[ωB97X-D3(BJ)] gaseous InClI2, name: chlorodiiodoindium: harmonic vibrational frequency of mode 1 of 6 (ascending order) = 52 cm⁻¹, harmonic vibrational frequency of mode 2 of 6 (ascending order) = 78 cm⁻¹, harmonic vibrational frequency of mode 3 of 6 (ascending order) = 81 cm⁻¹, harmonic vibrational frequency of mode 4 of 6 (ascending order) = 194 cm⁻¹, harmonic vibrational frequency of mode 5 of 6 (ascending order) = 263 cm⁻¹, harmonic vibrational frequency of mode 6 of 6 (ascending order) = 389 cm⁻¹
[PW6B95-D3(BJ)//ωB97X-D3(BJ)] encounter complex in the gas-phase protolytic reaction of HfCl₄ with H₂O₂ yielding Hf(OOH)Cl₃ and HCl, singlet (remark: not checked against measurements): H(298 K) − ΣH(free reactants, 298 K) = -57.4 kJ/mol
[r²SCAN] 4H-carborundum, Si-site Al adjacent to a C self-interstitial, 4H polytype, charge -1, Cs symmetry, local vibrational mode: the 2nd highest of 2, in a phonon gap: mode kinetic energy fraction on the defect C = 0.19, kinetic energy fraction of the mode localized on a Si neighbor at 1.87 Å from the defect C = 0.18, E_kin(atom)/E_kin(mode) for one C at 1.35 Å from the defect C = 0.18, kinetic energy fraction of the mode localized on a Si neighbor at 1.78 Å from the defect C = 0.10, mode KE fraction on one nearby Si = 0.10, squared amplitude of the normalised mass-weighted eigenvector on one Al atom at a distance of 2.11 Å from the defect C = 0.02
[LAK on r²SCAN geometries] amorphous InGaZnO_x (In/Ga/Zn molar ratio 4/2/3), H atom (neighbours In at 1.91 Å (which has 5 O), In at 2.23 Å (5 O), In at 2.27 Å (5 O); nearest O at 2.57 and 2.59 Å) at an O vacancy holding one H (charge -1; as H on metal; the missing O was bonded to 3 In and 1 Zn; nearest metals In at 2.2 Å, In at 2.2 Å, Zn at 2.3 Å, In at 2.3 Å and Ga at 3.2 Å) (remark: such values missed their lab check, which had only other elements; a learned potential made the glass; it may ionize in a larger cell; metals trap two of the electrons, and in HSE06 such forms are almost never as stable as charge +1): nuclear quadrupole coupling constant C_Q of ²H = 0.027 MHz, asymmetry parameter of the nuclear quadrupole interaction = 0.29
[PBE0-D3(BJ)//ωB97X-D3(BJ)] gas-phase dissociative ionization e⁻ + SnMe3(acac) → SnMe2(acac) + CH3⁺ + 2 e⁻, acac: acetylacetonato (remark: not checked against measurements): thermochemical threshold Eth(0 K) = 12.70 eV
[PBEsol] amorphous SiO2 with 4.1 OH per nm², band of the Si-H stretch of SiH3 bonded to O (the lower in wavenumber of 2 such; one mode per cell) at the reacting site after the step O-H* + SiH3(NiPr2) → O-SiH3* + HNiPr2, 1.5 nm² cell (remark: not checked against measurements; one small patch, and a learned potential made the glass; the product may have lower forms): integrated IR absorption intensity per cell, polarised along the surface normal = 6.9 km/mol
[HSE06 on r²SCAN+rVV10 geometries] a parallel bilayer of boron phosphide on WS2 in AbA Ca stacking, sites lettered from the bottom, anions in capitals, strained to a common lattice (remark: not checked against measurements): calculated band gap = 1.34 eV
[HSE06+rVV10 on r²SCAN+rVV10 geometries] one zirconium atom on an unsupported, defect-free monolayer of 1T-HfS₂ (remark: not checked against measurements): through-plane migration barrier across the sheet from the landing site = 3.03 eV, trans-sheet penetration energy barrier measured from the deepest adsorption or binding site = 3.12 eV
[transition-state theory on ωB97M-V//r²SCAN+rVV10] amorphous Al₂O₃ surface with an OH density of 7.2 nm⁻², PH3 adsorbed, 1.11 nm² cell (remark: not checked against measurements; includes a surface proton's move; one patch of a glass that a learned potential made; the slab has a lower form): Arrhenius activation energy Ea,des for desorption of the intact molecule, T = 250 °C = 0.36 eV, common logarithm of k_des in s⁻¹ for the molecularly adsorbed species leaving intact at 150 °C = 10.4, common logarithm of k_des in s⁻¹ for the molecularly adsorbed species leaving intact at 250 °C = 11.3, common logarithm of k_des in s⁻¹ for the molecularly adsorbed species leaving intact at 350 °C = 11.8, common logarithm of k_des in s⁻¹ for the molecularly adsorbed species leaving intact at 450 °C = 12.2
[transition-state theory on r²SCAN+rVV10] H-terminated Si(001)-(2×1), reaction Si3H8(g) + H* → Si2H5* + SiH4(g) (exchange with a surface group; the molecule's Si atom gives one of its own H atoms to the leaving group, and takes the surface's) at a surface Ge atom next to Si, 2.36 nm² cell (remark: not checked against measurements): log10 of the gas-surface reaction rate in s⁻¹ per free site at a reactant gas pressure of 1 Torr and 400 °C = -9.6, log10 of the gas-surface reaction rate in s⁻¹ per free site at a reactant gas pressure of 1 Torr and 600 °C = -7.0, log10 of the gas-surface reaction rate in s⁻¹ per free site at a reactant gas pressure of 1 Torr and 800 °C = -5.4, log10 of the gas-surface reaction rate in s⁻¹ per free site at a reactant gas pressure of 1 Torr and 1000 °C = -4.2, log10 of the rate constant in s⁻¹ from the adsorbed state at 400 °C = -0.4, log10 of the rate constant in s⁻¹ from the adsorbed state at 600 °C = 2.7
[r²SCAN+rVV10] Hf(NEtMe)4 adsorbed on hydroxylated monoclinic ZrO2(-111), with 4.5 bridging OH per nm², coverage 0.75 per nm², intact (remark: at best metastable, as a reacted form is lower in r2SCAN+rVV10; a bond of the surface opens): net charge of the adsorbed species by Bader partitioning = 0.04 e, vacuum-level change caused by the adsorbate = -0.14 eV
[r²SCAN] TiSi (Pnma), Si on Ti's site paired with one Ti vacancy (remark: not checked against measurements; its lowest form is 2 × Ti vacancy plus Si interstitial; uses lower magnetic states in which it wasn't relaxed): association energy (positive = bound) for 2 × Ti vacancy and Si interstitial = 3.31 eV
[r²SCAN+rVV10] one Sn atom on free-standing graphene with a divacancy rebuilt as three pentagons and three heptagons (remark: not checked against measurements): through-plane migration barrier across the sheet from the landing site = 7.35 eV
[rev-vdW-DF2 with HSE06 band edges] rhombohedral ZnInGaO₄ (IGZO) (R3m), Cr interstitial, with the pure elements as reservoirs (remark: a lower state may be missing; an unsure finite-size correction; the guest may have taken a host atom's site; not checked against measurements): defect formation energy E^f for a mid-gap Fermi level = -0.78 eV, equilibrium charge state for a mid-gap Fermi level = 4 e
[scalar-relativistic r²SCAN] an isolated pair of neutral Ne and Mg atoms, lowest electronic state found, the interaction energy over the bare nuclei's repulsion (remark: not checked against measurements): screening function at r = 1.4 Å = 0.00399, screening function at r = 1.5 Å = 0.00284, screening function at r = 1.6 Å = 0.00209, screening function at r = 1.8 Å = 0.00127, screening function at r = 2 Å = 0.000858, screening function at r = 2.2 Å = 0.000615
[LAK on r²SCAN geometries] amorphous InGaZnO_x (In/Ga/Zn molar ratio 2/1/1), Zn atom (bonded to 3 O; 3.99 Å from the defect) at interstitial H (charge +1; as a hydroxyl; nearest metals Zn at 2.4 Å, Ga at 2.5 Å, In at 2.7 Å, Zn at 2.8 Å and Ga at 3.1 Å) (remark: such values missed their lab check; a learned potential made the glass): ⁶⁷Zn NMR quadrupolar coupling parameter C_Q = 53.7 MHz
[ωB97M-V/SMD//B3LYP-D4 with 12 explicit outer waters] aqueous [Ca(C2H6O7P2)(H2O)5], capped trigonal prismatic, singlet, ligand bound by 2 phosphoryl O, protonated at alcohol O and phosphoryl O ×2; ligand, in any protonation state: 1-hydroxyethane-1,1-diphosphonate: total IAO charge on the outer water molecules = -0.03 e
[LDA + Kubo-Greenwood on PBEsol geometries] IrAl (Pm-3m), randomly placed Ir vacancies, 6.1 per 100 lattice sites, or 12% of the Ir sites, atoms at rest, averaged over directions (remark: not checked against measurements; over 15% unsure, as the sampled cells differ; spin-orbit coupling, which is left out, would probably raise it): residual (zero-temperature) resistivity = 76.9 μΩ·cm, concentration-normalised residual resistivity of the defects = 13 μΩ cm per % of sites
[r²SCAN+rVV10] Sc-doped layered hexagonal GaN (8.33% of cation sites, layers held flat), clamped to the wurtzite phase's (0001) plane at -3% biaxial strain, one quasi-random Ga44Sc4N48 cell: unit-cell volume per cation site = 24.44 Å^3, c/a = 1.878, σ∥ (mean in-plane stress, tensile positive) = -16.8 GPa
[r²SCAN] cubic diamond (carbon), substitutional Au atom, in its lowest form at each charge (remark: the spin is unsure): (+/0) CTL above the VBM = 1.28 eV, pressure coefficient of the energy separation from the VBM up to the (+1/0) level = 3 meV/GPa, linear pressure coefficient of E_CBM − ε(+1/0) = 2 meV/GPa
[r²SCAN] o-HfO₂ (Pca2₁, polar) with 4.69% of O sites vacant and uncompensated, stress-free, Hf32O61 cell, single domain, axis 1 the long one and 3 along the polarization as counted from fluorite (remark: not checked against measurements): piezoelectric constant e33 = -1.60 C/m2, piezoelectric constant e31 = -1.53 C/m2, piezoelectric constant e32 = -1.39 C/m2, piezoelectric constant e15 = -0.20 C/m2, piezoelectric constant e24 = 0.66 C/m2
[DD-RSH-CAM] rhombohedral barium titanium oxide (R3m), Ti-site La (remark: a lower state may be missing; this method missed its lab check on levels): zero-phonon line energy E_ZPL for capture of an electron by the defect with charge 0 = 4.00 eV, E_rel (e⁻ capture at q = 0) = 1.34 eV, average phonon energy for electron capture in charge state 0 = 53 meV, Huang–Rhys factor (lower bound) for electron capture in the 0 charge state = 25.5, classical energy barrier to non-radiative electron capture by the defect in charge state 0 = 1.31 eV, photoluminescence peak energy for radiative recombination of a conduction-band electron with the defect in charge state 0 = 2.65 eV
[RPBE//rev-vdW-DF2] bond scission of adsorbed CH₂ that gives CH* and H* on rhodium (111): barrier height from the adsorbed reactant to the transition state = 0.07 eV
[RPBE on r²SCAN geometries] pristine tungsten (100) surface, one impact of a neutral 15 eV He atom, incident along the normal, on a line that passes 1.87 Å from W at the top and 0.60 Å from W 1.5 Å below the top, slab at 0 K, at the moment of the greatest force on the projectile (remark: not checked against measurements; one trajectory, not a mean): system potential energy measured from that of the unperturbed target and the free projectile = 11.81 eV